- (101) surface of α-cristobalite SiO2 with 4.9 Q³ silanols per nm², reaction Ga-O-H* + GaMe3 → Ga-O-GaMe2* + CH4 (next cycle's ligand exchange; following O-H* + GaMe3 → O-GaMe2* + CH4 and then O-GaMe2* + H2O → O-GaMe(OH)* + CH4 and then O-GaMe(OH)* + H2O → O-Ga(OH)2* + CH4; the grafted Ga is bonded to one O and one OH of the surface), 1.63 nm² supercell: r2SCAN+rVV10 (remark: the starting surface has a lower form) post-reaction bond distance R(Ga-O) of the newly formed bond 1.83 Å